formula & symmetry & method & electron band mass [m_e] \\
\hline
C15H15NO2 & P-1, no. 2 & r2SCAN+rVV10 & 5.20 \\
C2H9GeNO & Pnma, no. 62 & r2SCAN+rVV10 & 0.93 \\
F1 Li1 N3 Sr2 Ta1 & Pbca, no. 61 & DFT-r2SCAN & 2.50 \\
dravite tourmaline NaMg3Al6Si6O18(BO3)3(OH)4 & - & DFT-r2SCAN & 0.53 \\
cobalt(III) phosphate & P21, no. 4 & r2SCAN+U & 14.00 \\
Au1 Rb1 S1 Se2 & C2/c, no. 15 & r2SCAN+rVV10 & 1.10 \\
Cr1 S1 Sb1 & P213, no. 198 & DFT-r2SCAN & 2.20 \\
Cl4 Hg1 Pb1 Tl2 & C2/m, no. 12 & r2SCAN+rVV10 & 0.39 \\
Al6 O11 Sr2 & Pnnm, no. 58 & DFT-r2SCAN & 0.45 \\
zinc molybdate & P21/c, no. 14 & DFT-r2SCAN & 2.50 \\
Rb2K2O(NO2)2 & Immm & DFT-r2SCAN & 4.30 \\
Br4 Hg1 Zr2 & C2/m, no. 12 & r2SCAN+rVV10 & 0.90 \\
Cs2Co2PdSe4 & Fmmm & r2SCAN+rVV10 & 1.40 \\
O12 Sc6 Tc1 & R-3, no. 148 & DFT-r2SCAN & 7.40 \\
As6 Cs3 Pa2 U1 & C2/m, no. 12 & r2SCAN+rVV10 & 16.00 \\
Cl1 Mo1 O4 Tb1 & C2/m, no. 12 & DFT-r2SCAN & 1.50 \\
Zn2TaMoO6 & P21/m & r2SCAN+U & 1.20 \\
H1 S2 Sb1 & Pnma, no. 62 & r2SCAN+rVV10 & 0.39 \\
Na4 O8 Tl1 Y3 & R-3m, no. 166 & DFT-r2SCAN & 0.39 \\
F7 La1 Pt1 & P21/c, no. 14 & DFT-r2SCAN & 16.00 \\
Br1 F2 K1 O2 & Cmcm, no. 63 & DFT-r2SCAN & 6.80 \\
B1 Ba1 F3 O1 & P21/c, no. 14 & DFT-r2SCAN & 0.55 \\
Br6 Pu2 Tl1 & P-31m, no. 162 & r2SCAN+rVV10 & 48.00 \\
Au1 Cd2 Na3 O6 & C2/m, no. 12 & DFT-r2SCAN & 2.00 \\